First-principles data

| crystal | case | functional | remark | ⁷¹Ga C_Q [MHz] |
|---|---|---|---|---|
| low-density amorphous InGaZnO$_{4}$ (5.53 g/cm³) | Ga atom (bonded to 5 O; to 4 O without the defect; 3.28 Å from the defect) at an O vacancy (charge +2; the missing O was bonded to 2 Ga and 1 Zn; nearest metals Ga at 1.8 Å, Zn at 2.0 Å, Ga at 2.1 Å, Ga at 3.3 Å and Ga at 3.7 Å) | LAK on r²SCAN geometries | such values missed their lab check; a learned potential made the glass | -16.9 |